Calculations on K on Al's site in wurtzite AlN [P63mc] (charge +1, spin 3/2, about C3v symmetry, nucleus: N with 3 Al at 1.82 to 1.83 Å and 1 K at 2.39 Å, 3.78 Å from the atom with the most spin) with DD-PBE0 on HSE06 geometries (remark: a state with opposed spins is lower; the ground state is unsure) yield a ¹⁴N isotropic hyperfine coupling constant of 0.48 MHz, a ¹⁴N anisotropic hyperfine constant b (A∥ = a + 2b) of 0.72 MHz, a ¹⁴N NQCC of -0.65 MHz and a Voronoi spin population of the atom of 0.038 electrons.